First-principles data

the process e⁻ + Ir(CO)4 → Ir(CO)3⁻ + CO (DEA, gas phase) was studied in ωB97M-V//ωB97X-D3(BJ) (remark: not checked against measurements), where its thermochemical threshold energy at 0 K equals -1.11 eV.

Se segregated at the Σ5 (310)[001] symmetric tilt grain boundary in fcc Cu (Γ = 1/0.81 atoms/nm²) was studied in RPBE (remark: only its sign in r2SCAN was checked against measurements), where its Rice-Wang change in the work of separation per solute atom (negative if embrittling) (solute at its most stable site on either fracture surface) equals -1.63 eV.

Within LDA, Pca2₁ HfO2 with 12.5% Al on cation sites, compensated by vacancies on 3.12% of O sites ((111)-oriented film, ε = -2% (biaxial), one Hf28Al4O62 special quasirandom structure, monodomain, x1 along the long cell axis, x3 along P referenced to fluorite) (remark: not checked against measurements; a more distorted form of the stress-free polar phase is lower) is found to have an elastic constant C11 of 342 GPa, an elastic constant C22 of 389 GPa, an elastic constant C33 of 357 GPa, an elastic constant C23 of 130 GPa, an elastic constant C13 of 104 GPa and an elastic constant C12 of 150 GPa.

NiAl(110) slab, initially bare, with N surface coverage of 13.0 atoms per square nanometre (0.92 nm² supercell) was studied in r2SCAN+rVV10 (remark: a rebuilt layer, which a real surface needn't reach; from a provisional projection), where its mean N-Al ICOHP (added N bonded to 3 Al) equals -6.67 eV and its mean N-Al bond order ICOBI (added N bonded to 3 Al) equals 0.80.

Within r2SCAN ΔSCF on r2SCAN+rVV10 geometries, a surface Ir atom (bonded to 9 Ir, and to Cl of the adsorbate; 0.1 Å above the adsorbate-free surface's top heavy atom; one of 2 alike) beside intact adsorbed ZrCl4 on uncovered (111) face of iridium (surface coverage 0.98 nm⁻²) (remark: its lab check passed, but had no case like this) is found to have a core-level Ir 4f7/2 binding energy (from the Fermi level, calibrated to one measured line) of 60.57 eV, a core-level Ir 4f7/2 binding-energy shift (relative to the substrate's own line) of -0.24 eV, an initial-state part of the Ir 4f7/2 shift (relative to the substrate's own line) of -0.27 eV and a final-state (screening) part of the Ir 4f7/2 shift (relative to the substrate's own line) of 0.03 eV.

Within ωB97M-V/SMD//B3LYP-D4, the fourth transition state in the aqueous cleavage of the Si-Sn bond of SiH3-SnH3 (a cluster model of SiGeSn) by HF2⁻ (3 further explicit waters, etchant at 1 mol/L, associative path; at this point: H transfer) is found to have an intrinsic atomic orbital charge on the central Si of 1.09 e and an intrinsic atomic orbital charge on the leaving Sn of 0.11 e.

C1 (fluorite) CoSi2(111) with Si termination and H coverage of 8.2 × 10¹⁴ atoms cm⁻² (randomly deposited, annealed) (mean (n = 2), as-cut d12 = 0.77 Å from top layer to next (Co) layer, surface cell A = 147 Å²) was studied in LAK + Boltzmann transport (remark: the same calculation in r2SCAN missed its lab check on pure metals), where its diffuseness 1 - p of electron scattering (share of drift momentum lost, 0 if specular) equals 0.557 and its added resistivity times thickness per surface of a thick film equals 10.62 μΩ cm nm.

Within r2SCAN on r2SCAN+rVV10 geometries, 2H-MoS2 (P63/mmc) doped on the Mo site to V/(V + Mo) = 12.5% (2.3×10²¹ cm⁻³) (non-SOC calculation, bulk layered phase, ordered array of charge-neutral dopants, undoped lattice constants from r2SCAN+rVV10) (remark: the same calculation in HSE06 missed its lab check) is found to have a calculated change in the band gap on doping (between the host-like band edges) of -0.140 eV.

Na occupying an interstitial site at a (4,1) stacking fault lying in the (0001) plane of SiC in P6_3mc, No. 186 (4H polytype, Zhdanov stacking sequence running towards the silicon face, in the +1 charge state) was studied in HSE06 on r2SCAN geometries (VASP) (remark: not checked against measurements; uncertain by about 0.005 eV from the potential step across the fault), where its segregation energy (on the lowest site in or beside the fault, negative if bound, from the side of the polar fault on which the guest's energy is lower) equals 0.121 eV.

The reaction Si-O + H2O → Si-OH + H-O of one molecule with one Si-O bond in amorphous ZrSiO4 (at one 1.64 Å bond picked for a low transition state, with the attacked Si bonded to 4 O, and the leaving O to 1 Si and 2 Zr at angles of 100° and 137° to the bond) was studied in transition-state theory on r2SCAN+rVV10 (remark: not checked against measurements; a learned potential made the glass; other bonds change too; the search is unsure in glasses with a metal; the highest of 2 saddles; includes the molecule's move from another atom, where it may react more easily; the attacked bond doesn't fully break; no tunnelling or back reaction), where its log10 of the rate constant in s⁻¹ (once the molecule is beside the bond, 400 °C) equals 4.6 and its log10 of the rate constant in s⁻¹ (once the molecule is beside the bond, 900 °C) equals 8.2.

Within a mean-field microkinetic model on optB88-vdW//rev-vdW-DF2 (worse than guessing on published processes), thermal ALD of Al3Ta on Al-terminated Al3Ta(110) from TaF5, then Al(C2H5)3 (doses: 10 Pa for 2 s then 100 Pa for 10 s, with 5 s purges) (remark: this model missed its lab check; the cycles deposit an excess of the co-reactant's metal, off the film's composition; the co-reactant alone keeps depositing its own metal; the outcome rests on a by-product's vapour pressure, which is very unsure; the cycles swing, perhaps falsely, and their mean is taken) is found to have a net Al growth per cycle (300 °C) of 1300 atoms/nm² and a net Ta growth per cycle (300 °C) of 2.3 atoms/nm².

an isolated pair of neutral F and Sr atoms (lowest electronic state found, classical scattering by the repulsive part of the potential, by centre-of-mass energy) was studied in scalar-relativistic MP2 (remark: not checked against measurements), where its momentum-transfer cross section (at 100 eV) equals 2.77 Å², its momentum-transfer cross section (at 300 eV) equals 1.68 Å², its momentum-transfer cross section (at 1000 eV) equals 0.826 Å² and its momentum-transfer cross section (at 3000 eV) equals 0.369 Å².

the gas-phase dissociative ionization e⁻ + tBuSH → CH3C(CH2)(CH3)SH⁺ (rearranged) + H + 2 e⁻ (parent molecule: tert-butanethiol) was studied in B2GP-PLYP-D3(BJ)//ωB97X-D3(BJ) (remark: not checked against measurements), where its thermochemical threshold energy at 0 K equals 10.37 eV.

The reaction In(acac)* + 2 F* → In vacancy + InF2(acac)(g) at a top In atom (originally bonded to 6 F) on InF3(01-12) slab (1.17 nm² supercell) was studied in RPBE//r2SCAN+rVV10 (remark: not checked against measurements), where its desorption energy of the etch product equals 2.34 eV.

The IDB* inversion domain boundary on (10-10) in AlN in P6_3mc, No. 186 (εxx = εyy = +2% with x and y in the plane, one per 30 Å in a periodic cell) was studied in TASK on r2SCAN geometries (remark: not checked against measurements), where its calculated band gap narrowing equals 0.075 eV, its valence band edge relative to the perfect crystal's equals 0.072 eV and its conduction band edge relative to the perfect crystal's equals -0.003 eV.

Within RPA on r2SCAN's orbitals, an extra Na atom in fluorosilicate glass (SiOF) with 7% F (charge +1, mean over cells) (remark: not checked against measurements; the glass is a bond-switching model; from 1 of 3 cells) is found to have a change from r2SCAN in the barrier to migrate 10 Å from its lowest site of -0.01 eV.